| Compound | Space group | Case | Method | Remark | Result |
|---|---|---|---|---|---|
| In3Au4Sb3Bi2 | Cm, monoclinic | - | TM | - | electronic DOS in a window of about ±0.4 eV centered on the Fermi energy 0.371 states/eV per atom |
| TaSn3S2Se6 | P3m1, trigonal | neutral Se on the Sn site (site 3 of 3), calculated in a cell of 48 atoms | rVV10 | - | electronic DOS in a window of about ±0.4 eV centered on the Fermi energy 0.264 states/eV per atom |
| Ti6Ir7Al16 | Fm-3m, cubic | Mn dopant on an Ir site (site 1 of 2), substituted fraction x = 1/7 | HISS | - | electronic DOS in a window of about ±0.4 eV centered on the Fermi energy 0.224 states/eV per atom; spin polarization around the Fermi energy -27.85 %; total magnetization of the cell 4.698 μ_B; maximum spin magnetic moment on a single atom 4.235 μ_B |
| Hf7ZrN8 | P-1 | S substituting for N (site 3 of 4), 1 in 16 | r²SCAN | - | electronic DOS in a window of about ±0.4 eV centered on the Fermi energy 0.300 states/eV per atom |
| TiBr2I | Ama2, orthorhombic | neutral Ti on the I site, calculated in a cell of 32 atoms | optB88-vdW | - | electronic DOS in a window of about ±0.4 eV centered on the Fermi energy 0.791 states/eV per atom; spin polarization around the Fermi energy 23.11 %; maximum spin magnetic moment on a single atom 0.574 μ_B |
| Mg2AuIn | P4/mmm | - | HSE | - | electronic DOS in a window of about ±0.4 eV centered on the Fermi energy 0.306 states/eV per atom |
| Hf4SbAs2P | P-6m2 | Ag substituting for Sb, 1 in 4 | r2SCAN+D3(BJ)+SOC | - | electronic DOS in a window of about ±0.4 eV centered on the Fermi energy 0.350 states/eV per atom |
| Pt4Ag5 | I4/mmm, tetragonal | - | r²SCAN | - | electronic DOS in a window of about ±0.4 eV centered on the Fermi energy 0.628 states/eV per atom |
| GeSi2C2Sn | P63mc, hexagonal | - | r2SCAN+SOC | - | electronic DOS in a window of about ±0.4 eV centered on the Fermi energy 0.122 states/eV per atom |
| Hf2CrMn3 | R-3m, rhombohedral | neutral Cr vacancy, calculated in a cell of 24 atoms | r²SCAN | doubtful | electronic DOS in a window of about ±0.4 eV centered on the Fermi energy 0.805 states/eV per atom; spin polarization around the Fermi energy -19.96 %; total magnetization of the cell 15.14 μ_B; maximum spin magnetic moment on a single atom 2.294 μ_B |
| HfMoN | P3m1 | P substituting for N, 1 in 9 | optB88-vdW | - | electronic DOS in a window of about ±0.4 eV centered on the Fermi energy 0.437 states/eV per atom |
| CaRhCoP2 | I-4m2, tetragonal | - | r²SCAN | - | electronic DOS in a window of about ±0.4 eV centered on the Fermi energy 0.428 states/eV per atom; spin polarization around the Fermi energy 19.17 %; maximum spin magnetic moment on a single atom 1.117 μ_B |